Calculated properties

Pb2HfOS3 (space group Immm) by DFT-PBEsol -> lowest zone-center optical phonon frequency (negative if imaginary) -112.7 cm-1
Nb5AlC2 (space group P-6m2) by PET-OMAD-S (machine-learned potential) -> lowest zone-center optical phonon frequency (negative if imaginary) -37.78 cm-1
AgCuGa2O4 (space group P-6m2), -2.4% biaxial strain in the (0001) plane by DFT-HSE06 -> lowest zone-center optical phonon frequency (negative if imaginary) 42.66 cm-1
CrB-type VB by DFT-HSE06 -> lowest zone-center optical phonon frequency (negative if imaginary) 268.2 cm-1
2H-SnS2 (space group P-3m1), +1.6% (10-10) biaxial strain by HSE06+D3 -> lowest zone-center optical phonon frequency (negative if imaginary) 199.8 cm-1
ZnMoO4 (space group I41/a), at 8 GPa by DFT-r2SCAN -> lowest zone-center optical phonon frequency (negative if imaginary) -35.32 cm-1
PtNiS4 (space group C2/m) by r2SCAN+D3(BJ) -> lowest zone-center optical phonon frequency (negative if imaginary) 133.3 cm-1
MgCd2S2Te (space group P3m1), +1.5% biaxial strain in the (0001) plane by DFT-HSE06 -> lowest zone-center optical phonon frequency (negative if imaginary) 36.07 cm-1
LaLuScCd3 (space group I4/mmm), lattice parameters set to LaLuScAg3 values by MACE-MPA-0 (machine-learned potential) -> lowest zone-center optical phonon frequency (negative if imaginary) 15.68 cm-1
Zn3SnS4 (space group I-42m) by DFT-r2SCAN -> lowest zone-center optical phonon frequency (negative if imaginary) 53.57 cm-1
ordered CdS0.25Se0.75 (space group Pmmm), lattice parameters set to Sn4SSe3 values by SevenNet-0 (machine-learned potential) -> lowest zone-center optical phonon frequency (negative if imaginary) -108.8 cm-1
Pt2Si (space group I4/mmm), +2.4% biaxial strain in the (100) plane by BLYP -> lowest zone-center optical phonon frequency (negative if imaginary) 94.43 cm-1
Ca2BiBr (space group R-3m) by optB88-vdW -> lowest zone-center optical phonon frequency (negative if imaginary) 46.87 cm-1
ordered ZnS0.5Se0.5 (space group P-4m2) by DFT (LDA) -> lowest zone-center optical phonon frequency (negative if imaginary) 62.97 cm-1
InS (space group R-3m) by rev-vdW-DF2 -> lowest zone-center optical phonon frequency (negative if imaginary) 45.03 cm-1, average κ_L at 300 K 9.066 W m-1 K-1, lattice thermal conductivity κ_⊥ (normal to c) at 300 K 12.62 W m-1 K-1, lattice thermal conductivity κ_L along c at 300 K 1.948 W m-1 K-1, mean phonon thermal conductivity κ_ph at 300 K, excluding phonon-isotope scattering 9.130 W m-1 K-1
BaZnF4 (space group Cmcm) by DFT-PBEsol -> lowest zone-center optical phonon frequency (negative if imaginary) -97.07 cm-1, one-third of the trace of the high-frequency dielectric tensor 2.616, zero-frequency electronic refractive index (directional average) 1.617 [experiment: BaZnF4 (Cmc21): refractive index = 1.507 (at 1060 nm, middle principal value)]
ZnIn4N4S (space group R3m), +2% biaxial strain in the (0001) plane by BEEF-vdW -> lowest zone-center optical phonon frequency (negative if imaginary) 43.92 cm-1
NiSi (space group Pmmn), +1.5% shear strain between [010] and [100] by BEEF-vdW -> lowest zone-center optical phonon frequency (negative if imaginary) 172.7 cm-1
TiVS4 (space group P2/m), on the lattice of HfVS4 by r2SCAN+D3(BJ) -> lowest zone-center optical phonon frequency (negative if imaginary) -57.60 cm-1
ScHfMo4 (space group F-43m) by optB88-vdW -> lowest zone-center optical phonon frequency (negative if imaginary) 132.5 cm-1
Hf3TiIn (space group Imm2) by DFT-PBEsol -> lowest zone-center optical phonon frequency (negative if imaginary) 53.16 cm-1
VGa (space group Cmcm), under biaxial strain of +1.5% in the (001) plane, other dimensions fixed by DFT-PBEsol -> lowest zone-center optical phonon frequency (negative if imaginary) 12.83 cm-1
As2Se3 (space group P-3m1), +2.4% (0001) biaxial strain by HSE06+D3 -> lowest zone-center optical phonon frequency (negative if imaginary) -64.42 cm-1
C3IN (space group P21/m), at p = 3 GPa by rVV10 -> lowest zone-center optical phonon frequency (negative if imaginary) 52.31 cm-1
MgPbHgSnTe4 (space group P2/m) by DFT-PBEsol (remark: doubtful: differences from other cells or methods may come from unequal k-meshes, smearings or other settings) -> lowest zone-center optical phonon frequency (negative if imaginary) 20.79 cm-1
CsYS2 (space group P63/mmc) by DFT-PBEsol -> lowest zone-center optical phonon frequency (negative if imaginary) 45.80 cm-1
LiSc2AuO2Te2 (space group P-4m2) by MACE-MPA-0 (machine-learned potential) -> lowest zone-center optical phonon frequency (negative if imaginary) 30.17 cm-1
Rb4AgH5 (space group R-3m) by DFT-PBEsol -> lowest zone-center optical phonon frequency (negative if imaginary) -475.4 cm-1, one-third of the trace of the high-frequency dielectric tensor 5.326, zero-frequency electronic refractive index (directional average) 2.308
L10 VPt, -1% (001) biaxial strain by DFT-r2SCAN -> lowest zone-center optical phonon frequency (negative if imaginary) 174.7 cm-1
MgGa2Se4 (space group Fd-3m), on the lattice of MgSc2Se4 by MACE-MPA-0 (machine-learned potential) -> lowest zone-center optical phonon frequency (negative if imaginary) 21.63 cm-1
BiSeO (space group I4/mmm), at p = 6 GPa by DFT-PBEsol -> lowest zone-center optical phonon frequency (negative if imaginary) 50.18 cm-1
Mg2GeO4 (space group Imma) by DFT-PBEsol -> lowest zone-center optical phonon frequency (negative if imaginary) 151.3 cm-1